With LAK ΔSCF on r²SCAN geometries, we obtain for an O atom (bonded to 1 W at 1.85 Å and 1 Hf at 1.95 Å with an angle of 127°; 2.7 Å from the defect's centre; 1.5 Å into the orthorhombic Hf0.5Zr0.5O2 from the electrode's outer plane that the polarization points away from) at F on O's site (1.9 Å into the orthorhombic Hf0.5Zr0.5O2 from the electrode's outer plane that the polarization points away from) in a stack of W(001)/orthorhombic Hf<sub>0.5</sub>Zr<sub>0.5</sub>O<sub>2</sub>/W(001) stack with 6.0 extra O atoms per nm² (remark: atoms' shifts narrowly missed their lab check; one small model of the interface; the stack has a lower, rebuilt form; the shift's zero is unsure by a few tenths of an eV) a core-level O 1s binding-energy shift (relative to the mean line 3 to 5.5 Å from the metal in the orthorhombic Hf0.5Zr0.5O2 without the defect) of -0.37 eV.
Calculations on an O atom (neighbours Zn at 1.97 Å (which has 4 O), Zn at 2.04 Å (4 O), In at 2.09 Å (5 O), In at 2.18 Å (6 O); 2.69 Å from the defect) at an O vacancy holding one H (charge +1; as H on metal; the missing O was bonded to 2 In and 1 Zn; nearest metals In at 2.0 Å, Zn at 2.1 Å, In at 2.2 Å, In at 3.1 Å and Zn at 3.7 Å) in amorphous ternary oxide containing indium and zinc in a mole ratio of 1 to 1 with r²SCAN ΔSCF (remark: not checked against measurements; a learned potential made the glass; without the cell's charged background, about 0.2 eV higher per unit of positive charge) yield a core-level O 1s binding-energy shift (relative to its element's mean in the defect-free film) of -0.14 eV.
Calculations on an O atom (bonded to 2 Si at 1.64 to 1.68 Å with an angle of 126°; 2.7 Å from the defect's centre; 1.8 Å into the amorphous SiO2 from the SiO2/HfO2 interface nearest the channel's lower face) at an O vacancy (charge 0; 1.3 Å into the amorphous SiO2 from the Si/SiO2 interface at the channel's lower face) in a stack of HfO<sub>2</sub> on Si(001) with an interfacial SiO<sub>2</sub> layer with r²SCAN ΔSCF on HSE06 geometries (remark: atoms' shifts narrowly missed their lab check; one small model of the interface) yield a core-level O 1s binding-energy shift (relative to the same atom without the defect) of -0.44 eV.
With r²SCAN ΔSCF on r²SCAN+rVV10 geometries, we obtain for an O atom (in C9H21HfO3; bonded to C and Hf; accepting an H bond from O; one of 3 alike) of the adsorbed product of the step O-H* + Hf(OiPr)4 → O-Hf(OiPr)3* + iPrOH on hydroxylated α-cristobalite SiO<sub>2</sub>(101) (single silanols, 4.9 OH/nm²) (θ = 0.61 nm⁻²) (remark: not checked against measurements; the product may have lower forms) a core-level O 1s binding-energy shift (relative to O bonded to C and Hf in gaseous Hf(OiPr)4) of 0.27 eV, an initial-state part of the O 1s shift (relative to O bonded to C and Hf in gaseous Hf(OiPr)4) of 0.90 eV and a final-state (screening) part of the O 1s shift (relative to O bonded to C and Hf in gaseous Hf(OiPr)4) of -0.63 eV.